A Ga atom (bonded to 4 O; 3.13 Å from the defect) at an O vacancy holding two H (charge 0; as two H on metals; the missing O was bonded to 3 In and 1 Ga; nearest metals Ga at 1.9 Å, In at 2.3 Å, In at 2.4 Å, In at 2.8 Å and In at 3.6 Å) in reduced-density amorphous InGaZnO4 (ρ = 5.53 g cm⁻³) was studied in r²SCAN (remark: such values missed their lab check; a learned potential made the glass; includes a lasting rearrangement of the glass), where its ⁷¹Ga quadrupole coupling constant (C_Q) equals -14.2 MHz and its asymmetry η_Q of the quadrupole coupling tensor equals 0.72.